DFT results

MgZn₅Ge₃O₁₂ (P1) / HSE06 hybrid DFT (remark: doubtful: it includes the strain energy of another functional's geometry) / formation energy referenced to the R3̄ phases of Zn₂GeO₄ and Mg₂GeO₄ -1.131 meV atom⁻¹